Computed values

Formula; Case; Theory; Remark; Segregation energy from a substitutional site in bulk Ir (negative if bound) [eV]
Ti-doped Σ7 (321)[-111] symmetric tilt grain boundary in fcc Ir; substituting for Ir 1.4 Å from the boundary plane, one solute atom per 0.83 nm²; r2SCAN; this method missed its lab check; 0.44